Hf3Au5 (P4/mmm), (110) surface, 12.4 Å film by MACE-MPA-0 (machine-learned potential) → specific surface energy 1.10 J/m²
WTi2O6 (10-10) (P-31m), t_film = 17.2 Å by r²SCAN → specific surface energy 1.49 J/m²